Simulation summary

Calculations on Ag1 F6 Hf1 K1 (space group #149) with PET-MAD-S 1.6 (machine-learned potential) yield a volume per atom of 18.3 Å³ per atom.
Experimentally, Al0.5In0.5P (alloy, F-43m) has a smallest direct gap of 2.61 eV (film, 6e+17 carriers per cm³, p-type cladding layer in laser structure, photoreflectance). Calculations on Al1 In1 P2 (space group #160) (+3% biaxial strain parallel to (11-20), zero out-of-plane strain) with HSE yield a computed bandgap energy of 1.73 eV.
Experiment gives Cu3Si (phase not stated) a formation enthalpy of -13.6 kJ/mol. Calculations on tricopper silicide (Cu3Si) (space group #25) with GGA-PBEsol yield an E_form of -0.06 eV per atom.
Calculations on Cs2 H6 Ir1 Rb1 (space group #225) with r²SCAN+D3(BJ)-ATM yield a one-third of the trace of the high-frequency dielectric tensor of 3.403, a mean long-wavelength refractive index of 1.845 and a birefringence (ne − no) of 0.000.
Calculations on Al2 Fe7 (space group #164) with HSE yield a total magnetic moment per atom of 2.13 Bohr magnetons per atom.
With r²SCAN, we obtain for Cu4 Na1 P3 (space group #166) a near-Fermi-level density of states (DOS, window half-width ≈ 0.2 eV) of 0.428 states/eV per atom.
With mBEEF, we obtain for Mg3 Te5 Zn2 (space group #119) ([001] axis strained uniaxially by +0.75%) a volume per atom of 31.9 Å³ per atom.
With PET-MAD-S 1.6 (machine-learned potential), we obtain for cubic perovskite KTO (biaxially strained by -1.5% in the (110) plane) an energy relative to the unstrained structure of 6.833 meV per atom and an average in-plane stress (tensile positive) of -5.877 GPa.
Calculations on B4 Co2 La1 Ru2 Y1 (space group #21) ([100] axis strained uniaxially by -0.75%) with r²SCAN yield a frequency of the lowest Γ-point optical mode (negative values denote imaginary frequencies) of 108.8 cm-1.
Calculations on Ge1 Mg4 O8 Si1 (space group #216) with r²SCAN+D3(BJ) yield an electron effective mass of 0.38 mₑ.
Calculations on Ag3 Si1 (space group #194) with r²SCAN yield a near-Fermi-level density of states (DOS, window half-width ≈ 0.2 eV) of 0.269 states/eV per atom.
Calculations on Cu1 Pd2 Zn6 (space group #189) with vdW-DF3-opt2 yield a volume per atom of 13.9 Å³ per atom.
Calculations on calcium hydride (CaH2) (space group #225) with HSE12 (remark: doubtful: it includes the strain energy of another functional's geometry) yield a ΔE (vs. Pnma phase) of 20.05 meV per atom.
Calculations on Ba1 Br2 Sr1 (space group #166) with HSE yield a C13 of 13.35 GPa, a C33 of 24.63 GPa, a C44 of 4.15 GPa, a ν_VRH of 0.357, an isotropic aggregate VP of 2.614 km s⁻¹ and a transverse acoustic velocity vT in polycrystalline form of 1.234 km s⁻¹.
With GGA-PBEsol, we obtain for GaVO4 (space group Fd-3m) a bulk modulus B of 187 GPa.
With r²SCAN+D3(BJ), we obtain for Mo1 O6 Ta3 (space group #146) a computed bandgap energy of 0.00 eV.